First-principles data

We ran r2SCAN meta-GGA on LiInGe2O6 pyroxene (elements: metals) and found that its energy of the cheapest swap of two unlike atoms is 1.21 eV.
When the (10-10) facet of hexagonal calcium monophosphide (CaP) (P-62m) (against: water) is calculated with HSE06, as a correction to r²SCAN+rVV10, the ionisation energy by HSE06 is 3.32 eV and the electron affinity by HSE06 is 2.30 eV.